Simulation summary

HSE run on F_O defect in a-In-Ga-Zn-O with a cation ratio of In:Ga:Zn = 3:1:2 (remark: a learned potential made the glass; not checked against measurements; the sites that gave a value needn't be typical; some of the neutral vacancies are shallow in r2SCAN, and may ionise in a larger cell) finished: standard deviation over sites of the Fermi level, counted upwards from the conduction band minimum, at which the ion takes two electrons and parts into a neutral O vacancy and a distant ion (charge +1) = 0.30 eV
r²SCAN run on F dopant at the O site of amorphous Ga-Zn-O with cation ratio Ga:Zn = 1:5 (remark: a learned potential made the glass; not checked against measurements) finished: standard deviation over sites of the Fermi level, counted upwards from the conduction band minimum, at which the ion takes two electrons and parts into a neutral O vacancy and a distant ion (charge +1) = 0.19 eV